1. PtNiSi$_{2}$ in #4, (001) plane strained biaxially by +2%: CHGNet 0.3.0 (machine-learned potential) energy relative to the unstrained cell 2.635 meV/atom, mean in-plane stress, positive in tension 1.275 GPa
2. gallium(II) selenide, sheet, ε$_{biax}$ = +2% in plane: PBEsol energy relative to the unstrained cell 6.071 meV/atom, mean in-plane stress, positive in tension 1.676 N/m
3. NbWAsP3 in Cm: PET-OMAD-S (machine-learned potential) volume 15.5 Å³ per atom
4. FePtPdNi in #47: LAK magnetic moment 1.26 μB per atom
5. Cd$_{2}$SSe in #26: PBEsol volume 26.5 Å³ per atom
6. brucite MgH$_{2}$O$_{2}$, applied [0001]–[1$\bar{1}$00] shear of +6.75%: HSE06@PBE calculated band gap 6.34 eV
7. ZnHgS$_{2}$ in #115: Stillinger-Weber (force field) bulk modulus 77 GPa
8. In$_{3}$PAsSb in #156: PBEsol volume 29.3 Å³ per atom
9. H$_{2}$CdTiO$_{4}$ in #6: PBEsol calculated smallest direct gap 2.591 eV
10. TlInBi2F8 in Cm, +1% uniaxial strain along [100], other dimensions held: PBE calculated band gap 3.38 eV
11. MgZnO$_{2}$ in #156, +3% biaxial (0001) strain at constant perpendicular cell length: PBE (remark: without LO-TO splitting) highest zone-center phonon 481 cm⁻¹
12. zinc-blende SiGe in #216, applied [110]–[001] shear of +3.38%: AM05 calculated band gap 0.43 eV; vs measured: Si0.5Ge0.5 (alloy, amorphous): optical gap = 1.43 eV (film, hydrogenated a-Si,Ge:H, about 50 at.% Ge, magnetron sputtered, Tauc plot)